Relaxed structures from a DFT study of Mg substituting for Al at the Σ5 (310)[001] symmetric tilt grain boundary in CsCl-type IrAl

They can include metastable forms and reference structures, such as a clean host or a free molecule. Learned potentials proposed many of the starting structures, and made any amorphous part.

A slab (Al77Ir78Mg), relaxed in r2SCAN with the first 24 atoms held:
156
Lattice="8.9808 0 0 0 9.4666 0 0 0 38.58" pbc="T T F"
Al 1.499 7.913 16.852
Al 4.492 7.913 16.852
Al 7.486 7.913 16.852
Al 1.499 1.309 17.515
Al 4.492 1.309 17.515
Al 7.486 1.309 17.515
Ir 0.002 5.98 17.542
Ir 2.995 5.98 17.542
Ir 5.989 5.98 17.542
Al 1.499 4.112 18.808
Al 4.492 4.112 18.808
Al 7.486 4.112 18.808
Ir 0.002 9.014 18.815
Ir 2.995 9.014 18.815
Ir 5.989 9.014 18.815
Al 1.499 1.297 20.113
Al 4.492 1.297 20.113
Al 7.486 1.297 20.113
Ir 0.002 5.979 20.097
Ir 2.995 5.979 20.097
Ir 5.989 5.979 20.097
Al 1.499 7.908 20.777
Al 4.492 7.908 20.777
Al 7.486 7.908 20.777
Al 4.449 5.043 6.536
Al 7.533 5.042 6.536
Ir 5.992 3.239 7.349
Ir 0.047 3.221 7.393
Ir 2.959 3.22 7.394
Al 4.47 1.318 8.046
Al 7.512 1.318 8.045
Al 1.5 1.262 8.076
Ir 0 6.152 8.247
Ir 2.999 6.153 8.246
Ir 5.992 6.152 8.185
Al 1.501 4.305 9.066
Al 4.488 4.256 9.113
Al 7.493 4.255 9.112
Ir 3.002 8.974 9.117
Ir 5.989 8.991 9.104
Ir 8.975 8.976 9.117
Al 1.499 7.109 10.011
Al 4.494 7.092 9.976
Al 7.487 7.093 9.977
Ir 0.007 2.328 10.114
Ir 2.993 2.326 10.113
Ir 5.991 2.333 10.096
Al 1.499 0.403 10.932
Al 4.496 0.409 10.927
Al 7.484 0.409 10.928
Ir 0.006 5.17 11.045
Ir 2.994 5.17 11.044
Ir 5.99 5.178 11.03
Al 1.5 3.257 11.934
Al 4.494 3.256 11.932
Al 7.486 3.256 11.932
Ir 0 7.986 11.97
Ir 2.999 7.986 11.97
Ir 5.99 7.985 11.961
Ir 0.002 1.341 12.908
Ir 2.997 1.341 12.908
Ir 5.989 1.342 12.908
Al 1.499 6.104 12.909
Al 4.494 6.103 12.904
Al 7.485 6.103 12.904
Ir 0.002 4.188 13.837
Ir 2.997 4.188 13.837
Ir 5.99 4.185 13.838
Al 1.499 8.903 13.832
Al 4.495 8.903 13.831
Al 7.484 8.903 13.832
Al 1.499 2.295 14.8
Al 4.493 2.295 14.802
Al 7.487 2.295 14.802
Ir 0.002 7.033 14.796
Ir 2.996 7.033 14.796
Ir 5.989 7.032 14.794
Ir 0.002 0.337 15.743
Ir 2.996 0.337 15.743
Ir 5.989 0.336 15.745
Al 1.499 5.123 15.735
Al 4.493 5.123 15.736
Al 7.486 5.122 15.736
Ir 0.002 3.208 16.713
Ir 2.996 3.208 16.713
Ir 5.989 3.206 16.717
Ir 0.003 3.203 20.905
Ir 2.995 3.203 20.905
Ir 5.989 3.203 20.903
Ir 0.002 0.332 21.89
Ir 2.995 0.332 21.89
Ir 5.989 0.332 21.889
Al 1.499 5.121 21.897
Al 4.492 5.121 21.896
Al 7.486 5.121 21.896
Al 1.499 2.297 22.812
Al 4.492 2.297 22.811
Al 7.487 2.297 22.811
Ir 0.003 7.03 22.855
Ir 2.995 7.03 22.855
Ir 5.989 7.031 22.853
Ir 0.003 4.186 23.795
Ir 2.995 4.186 23.796
Ir 5.989 4.184 23.789
Al 1.499 8.893 23.806
Al 4.491 8.894 23.804
Al 7.487 8.894 23.804
Ir 0.003 1.349 24.713
Ir 2.995 1.349 24.714
Ir 5.989 1.349 24.709
Al 1.499 6.099 24.737
Al 4.493 6.098 24.734
Al 7.486 6.099 24.734
Al 1.499 3.263 25.689
Al 4.491 3.263 25.684
Al 7.488 3.263 25.684
Ir 0.002 7.985 25.701
Ir 2.995 7.985 25.702
Ir 5.989 7.986 25.698
Al 4.495 0.428 26.645
Al 7.485 0.428 26.645
Ir 5.989 5.149 26.606
Ir 0 5.159 26.621
Ir 2.998 5.159 26.622
Al 1.499 0.426 26.652
Ir 5.99 2.347 27.537
Ir 0 2.344 27.556
Ir 2.998 2.343 27.556
Al 4.507 7.046 27.647
Al 7.473 7.046 27.646
Al 1.5 7.04 27.657
Ir 3.001 8.964 28.494
Ir 5.991 8.97 28.492
Ir 8.979 8.964 28.494
Al 1.499 4.274 28.583
Al 4.489 4.292 28.605
Al 7.49 4.292 28.605
Al 1.499 1.422 29.477
Al 4.511 1.406 29.467
Al 7.47 1.406 29.467
Ir 3.002 6.176 29.499
Ir 5.991 6.175 29.473
Ir 8.978 6.176 29.497
Ir 3.006 3.311 30.413
Ir 5.989 3.303 30.372
Ir 8.972 3.313 30.412
Al 1.499 8.012 30.495
Al 4.497 7.927 30.574
Al 7.484 7.926 30.575
Ir 3.014 0.432 31.248
Ir 8.966 0.433 31.248
Ir 5.991 0.403 31.251
Mg 1.499 5.207 31.489
Al 1.5 2.188 32.109
Al 4.518 2.235 32.102
Al 7.462 2.236 32.102

A slab (Al77Ir78Mg), relaxed in r2SCAN with the first 24 atoms held:
156
Lattice="8.9808 0 0 0 9.4666 0 0 0 38.58" pbc="T T F"
Al 1.499 7.913 16.852
Al 4.492 7.913 16.852
Al 7.486 7.913 16.852
Al 1.499 1.309 17.515
Al 4.492 1.309 17.515
Al 7.486 1.309 17.515
Ir 0.002 5.98 17.542
Ir 2.995 5.98 17.542
Ir 5.989 5.98 17.542
Al 1.499 4.112 18.808
Al 4.492 4.112 18.808
Al 7.486 4.112 18.808
Ir 0.002 9.014 18.815
Ir 2.995 9.014 18.815
Ir 5.989 9.014 18.815
Al 1.499 1.297 20.113
Al 4.492 1.297 20.113
Al 7.486 1.297 20.113
Ir 0.002 5.979 20.097
Ir 2.995 5.979 20.097
Ir 5.989 5.979 20.097
Al 1.499 7.908 20.777
Al 4.492 7.908 20.777
Al 7.486 7.908 20.777
Al 1.501 5.067 6.49
Al 4.495 5.067 6.49
Al 7.488 5.067 6.49
Ir 0.005 3.243 7.344
Ir 2.999 3.243 7.344
Ir 5.993 3.243 7.344
Al 1.5 1.299 8.037
Al 4.494 1.299 8.037
Al 7.488 1.299 8.037
Ir 0.003 6.149 8.191
Ir 2.997 6.149 8.191
Ir 5.991 6.149 8.191
Al 1.5 4.262 9.109
Al 4.494 4.262 9.109
Al 7.488 4.262 9.109
Ir 0.002 8.997 9.114
Ir 2.995 8.997 9.114
Ir 5.989 8.997 9.114
Al 1.5 7.115 9.976
Al 4.493 7.115 9.976
Al 7.487 7.115 9.976
Ir 0.003 2.338 10.098
Ir 2.997 2.338 10.098
Ir 5.991 2.338 10.098
Al 1.5 0.415 10.93
Al 4.493 0.415 10.93
Al 7.487 0.415 10.93
Ir 0.003 5.188 11.027
Ir 2.997 5.188 11.027
Ir 5.99 5.188 11.027
Al 1.5 3.265 11.929
Al 4.493 3.265 11.929
Al 7.487 3.265 11.929
Ir 0.003 7.991 11.964
Ir 2.996 7.991 11.964
Ir 5.99 7.992 11.964
Ir 0.002 1.348 12.907
Ir 2.996 1.348 12.907
Ir 5.99 1.348 12.907
Al 1.499 6.109 12.904
Al 4.493 6.109 12.904
Al 7.487 6.109 12.904
Ir 0.003 4.192 13.833
Ir 2.996 4.192 13.833
Ir 5.99 4.192 13.833
Al 1.499 8.908 13.83
Al 4.493 8.908 13.83
Al 7.486 8.908 13.83
Al 1.499 2.3 14.8
Al 4.493 2.3 14.8
Al 7.486 2.3 14.8
Ir 0.002 7.037 14.795
Ir 2.996 7.037 14.795
Ir 5.989 7.037 14.795
Ir 0.002 0.339 15.743
Ir 2.996 0.339 15.743
Ir 5.989 0.339 15.743
Al 1.499 5.125 15.733
Al 4.493 5.125 15.733
Al 7.486 5.125 15.733
Ir 0.003 3.209 16.715
Ir 2.996 3.209 16.715
Ir 5.99 3.209 16.715
Ir 0.002 3.203 20.905
Ir 2.996 3.203 20.905
Ir 5.989 3.203 20.905
Ir 0.002 0.332 21.89
Ir 2.996 0.332 21.891
Ir 5.989 0.332 21.891
Al 1.499 5.121 21.895
Al 4.493 5.121 21.896
Al 7.485 5.121 21.896
Al 1.499 2.295 22.812
Al 4.493 2.295 22.813
Al 7.486 2.295 22.813
Ir 0.002 7.031 22.85
Ir 2.995 7.031 22.85
Ir 5.989 7.032 22.852
Ir 0.002 4.183 23.786
Ir 2.996 4.183 23.785
Ir 5.989 4.183 23.788
Al 1.499 8.891 23.81
Al 4.491 8.892 23.812
Al 7.488 8.892 23.812
Ir 0.004 1.346 24.711
Ir 2.995 1.346 24.711
Ir 5.99 1.346 24.712
Al 1.499 6.102 24.731
Al 4.492 6.103 24.731
Al 7.487 6.103 24.731
Al 1.499 3.263 25.681
Al 4.489 3.262 25.682
Al 7.49 3.262 25.682
Ir 0.006 7.982 25.704
Ir 2.992 7.981 25.704
Ir 5.99 7.986 25.703
Ir 0.005 5.157 26.591
Ir 2.993 5.156 26.591
Ir 5.99 5.154 26.597
Al 1.5 0.414 26.666
Al 4.481 0.415 26.664
Al 7.499 0.415 26.664
Ir 0.007 2.342 27.536
Ir 2.992 2.341 27.536
Ir 5.99 2.337 27.529
Al 1.5 7.048 27.704
Al 4.496 7.047 27.653
Al 7.484 7.047 27.653
Ir 3 8.966 28.512
Ir 5.99 8.969 28.501
Ir 8.98 8.967 28.512
Al 1.499 4.287 28.574
Al 4.498 4.279 28.565
Al 7.483 4.28 28.566
Ir 3.036 6.12 29.448
Ir 8.942 6.122 29.449
Al 1.5 1.398 29.488
Al 4.496 1.436 29.465
Al 7.484 1.435 29.465
Ir 5.989 6.159 29.468
Ir 0.006 3.329 30.357
Ir 2.995 3.331 30.357
Ir 5.991 3.331 30.358
Al 4.489 7.937 30.536
Al 7.491 7.936 30.538
Mg 1.5 7.764 30.895
Ir 5.991 0.425 31.239
Ir 3.042 0.46 31.257
Ir 8.94 0.459 31.257
Al 1.5 2.245 32.07
Al 4.502 2.27 32.078
Al 7.479 2.27 32.078
